First-principles data

Task: estimate the GGA-PBEsol result for CdZnSSe (space group P3m1) (-0.8% biaxial strain in the (0001) plane) (remark: without LO-TO splitting).
Answer: highest-frequency Γ mode without LO–TO splitting 330 cm^-1

Q: What does GGA-PBEsol give for CdAs<sub>2</sub> (space group I4<sub>1</sub>22) (-1.5% uniaxial strain along [110]) (remark: without LO-TO splitting)?
A: The highest-frequency Γ mode without LO–TO splitting is 253 cm^-1.

Task: estimate the GGA-PBEsol result for Ga<sub>2</sub>Te<sub>3</sub> (space group I4<sub>1</sub>md) (+1.5% biaxial strain in the (001) plane, other dimensions held).
Answer: strain energy 2.808 meV/atom and average in-plane stress (tensile positive) 0.839 GPa

Task: estimate the r2SCAN meta-GGA result for TaVPd2Al2 (space group P-4m2).
Answer: lowest ω<sub>opt</sub>(Γ) (< 0 if imaginary) 135.7 cm^-1

Task: estimate the rev-vdW-DF2 result for Li<sub>3</sub>Cl<sub>2</sub>At (space group Imm2).
Answer: electron effective mass m* 0.39 m_e

Q: What does optB88-vdW give for Sn<sub>3</sub>Ge<sub>8</sub>Si (space group P3m1)?
A: The formation enthalpy is 0.09 eV/atom.

Task: estimate the Tersoff (force field) result for GaAs (space group P4<sub>2</sub>/mnm) (+3.6% biaxial strain in the (001) plane).
Answer: strain energy 14.71 meV/atom and average in-plane stress (tensile positive) 2.866 GPa

Q: What does PET-OMat-S (machine-learned potential) give for CdZn<sub>3</sub>Se<sub>2</sub>Te<sub>2</sub> (space group Pm)?
A: The lowest ω<sub>opt</sub>(Γ) (< 0 if imaginary) is 37.60 cm^-1.

Q: What does HLE17 give for K<sub>2</sub>ScSbTe<sub>3</sub>S (space group Pm) (remark: doubtful)?
A: The electron effective mass m* is 3.21 m_e.

Task: estimate the SevenNet-0 (machine-learned potential) result for CrMo2Ru6Si3 (space group Immm).
Answer: lowest ω<sub>opt</sub>(Γ) (< 0 if imaginary) 20.31 cm^-1

Task: estimate the GGA-PBEsol result for Rb<sub>2</sub>NaInF<sub>6</sub> (space group I4/m).
Answer: electron effective mass m* 0.56 m_e

Task: estimate the MACE-MPA-0 (machine-learned potential) result for Cu<sub>2</sub>ZnGa<sub>2</sub>Se<sub>5</sub> (space group Cm).
Answer: average volume per atom 22.9 Å^3/atom

Task: estimate the r2SCAN meta-GGA result for CaRuCdH<sub>6</sub> (space group Cm) (remark: doubtful).
Answer: electron effective mass m* 0.76 m_e

Task: estimate the r2SCAN meta-GGA result for WTi<sub>5</sub>N<sub>3</sub> (space group P3m1).
Answer: ρ 6.952 g/cc, mean NN distance 2.071 Å, lattice parameter a 3.000 Å, cell parameter along the c axis 14.25 Å and ⟨d<sub>NN</sub>⟩ (Ti site, 3-fold coordination) 2.068 Å

Task: estimate the r2SCAN0 result for AgCuIn<sub>2</sub>Se<sub>2</sub>Te<sub>2</sub> (space group C2).
Answer: average volume per atom 28.9 Å^3/atom

Task: estimate the DFT-LDA result for bromellite (BeO) (+6.75% shear strain between [1-100] and [11-20]).
Answer: calculated band gap 7.40 eV
When unstrained BeO (P63mc) is measured, the band gap is 10.6 eV.